Simulation summary

R-3c IrF₃(10-11) with a Pm-3m MgAu(110) overlayer | r²SCAN+rVV10 (remark: this method failed a lab check: work of separation) | ideal work of separation (W_sep) 3.00 J/m2
Cmc2₁ K₂S₃(010) with a Pm-3m ThTe(110) overlayer | r²SCAN+rVV10 (remark: this method failed a lab check: work of separation) | ideal work of separation (W_sep) 2.51 J/m2
bilayer As₂S₃ (space group 2) | r²SCAN+rVV10 | work of adhesion (Wad) 0.257 J/m2 | tangential stiffness 8.76 GPa/nm | gap between the layers' outermost nuclei 2.41 Å
P4/mmm Ba₂Nb₅O₉(001) with a Fm-3m ThP(100) overlayer | r²SCAN+rVV10 | ideal work of separation (W_sep) 2.27 J/m2 | shortest interatomic distance across the interface 2.50 Å | contact potential difference V_CPD -0.176 eV
I4/mmm Ca₄Sb₂O(001) with a Cmcm Fe₃Al₂Si₄(001) overlayer | r²SCAN+rVV10 (remark: this method failed a lab check: work of separation) | ideal work of separation (W_sep) 1.48 J/m2
Fm-3m BaO(100) on P-3m1 CaCd2Sb2(0001) | r²SCAN+rVV10 | ideal work of separation (W_sep) 0.851 J/m2 | shortest interatomic distance across the interface 2.30 Å | interface dipole barrier -2.30 eV
P4₂/mnm MoO₂(101) with an I4/mmm In(101) overlayer, lattice match 2 | r²SCAN+rVV10 | ideal work of separation (W_sep) 1.09 J/m2 | shortest interatomic distance across the interface 2.43 Å
P6₃/mmc Nb₂GaC(0001) with a P6₃/mmc Mg(0001) overlayer, lattice match 2 | r²SCAN+rVV10 | ideal work of separation (W_sep) 2.98 J/m2 | shortest interatomic distance across the interface 2.99 Å | contact potential difference V_CPD -0.909 eV
I4/mmm La₂O₂Te(101) with a P6₃/mmc Ti₂AlN(0001) overlayer | r²SCAN+rVV10 (remark: this method failed a lab check: work of separation) | ideal work of separation (W_sep) 1.28 J/m2
P6₃/mmc Ru(10-10) with a Fdd2 Y₃Ge₅(001) overlayer | r²SCAN+rVV10 | ideal work of separation (W_sep) 3.88 J/m2 | shortest interatomic distance across the interface 2.41 Å | contact potential difference V_CPD -0.488 eV
R-3 ZnSnF₆(01-12) with an Im-3m Ta(110) overlayer | r²SCAN+rVV10 (remark: this method failed a lab check: work of separation) | ideal work of separation (W_sep) 2.23 J/m2
P6₃/mmc Mg(10-10) with a P6₂22 NbGe₂(10-10) overlayer, lattice match 2 | r²SCAN+rVV10 | ideal work of separation (W_sep) 1.79 J/m2 | shortest interatomic distance across the interface 2.66 Å | contact potential difference V_CPD 1.02 eV
P6₃/mmc Ru(10-11) with a Pm-3m SmRh(110) overlayer, lattice match 4 | r²SCAN+rVV10 | ideal work of separation (W_sep) 3.56 J/m2 | shortest interatomic distance across the interface 2.51 Å | contact potential difference V_CPD -1.62 eV
I4/m Ga₂Te₅(100) with a P4₂/mnm MgF₂(100) overlayer | r²SCAN+rVV10 | ideal work of separation (W_sep) 0.142 J/m2 | shortest interatomic distance across the interface 2.97 Å | interface dipole barrier 0.318 eV
P-3m1 ZrS₂(0001) with a Pmn2₁ Cu₃PSe₄(010) overlayer | r²SCAN+rVV10 | ideal work of separation (W_sep) 0.338 J/m2 | shortest interatomic distance across the interface 2.33 Å | interface dipole barrier -0.669 eV
R-3m Ba₃Nb₂O₈(01-12) with a Fm-3m AgBr(100) overlayer | r²SCAN+rVV10 | ideal work of separation (W_sep) 0.627 J/m2 | shortest interatomic distance across the interface 2.18 Å | interface dipole barrier 1.11 eV
R-3m Sr3V2O8(01-12) on Fm-3m PrN(100) | r²SCAN+rVV10 | ideal work of separation (W_sep) 0.730 J/m2 | shortest interatomic distance across the interface 2.46 Å | interface dipole barrier -0.506 eV
Fm-3m GeTe(100) with a P6₃/mmc BN(0001) overlayer, lattice match 3 | r²SCAN+rVV10 | ideal work of separation (W_sep) 0.258 J/m2 | shortest interatomic distance across the interface 3.41 Å | interface dipole barrier -0.187 eV
Pm-3m BaSnO₃(110) with a Pnma LaRhO₃(001) overlayer | r²SCAN+rVV10 | ideal work of separation (W_sep) 3.15 J/m2 | shortest interatomic distance across the interface 2.05 Å | interface dipole barrier -0.354 eV
Fd-3m Ge(111) with a Fm-3m Rh(111) overlayer | r²SCAN+rVV10 (remark: this method failed a lab check: work of separation) | ideal work of separation (W_sep) 3.05 J/m2
Pm-3m MgAu(111) with a P6₃/mmc Zn(0001) overlayer | r²SCAN+rVV10 | ideal work of separation (W_sep) 1.66 J/m2 | shortest interatomic distance across the interface 2.60 Å | contact potential difference V_CPD -0.0692 eV
Pnma Ru2Si(010) on Im-3m W(110) | r²SCAN+rVV10 | ideal work of separation (W_sep) 5.46 J/m2 | shortest interatomic distance across the interface 2.47 Å | contact potential difference V_CPD -0.0892 eV
P-3m1 PdTe₂(0001) with a Pm-3n Nb₃Pt(111) overlayer | r²SCAN+rVV10 | ideal work of separation (W_sep) 3.14 J/m2 | shortest interatomic distance across the interface 2.72 Å | contact potential difference V_CPD -0.975 eV
Fm-3m Cu(100) with a P6₃/m Ti₃Se₄(10-10) overlayer, lattice match 4 | r²SCAN+rVV10 | ideal work of separation (W_sep) 1.56 J/m2 | shortest interatomic distance across the interface 2.43 Å | contact potential difference V_CPD -0.958 eV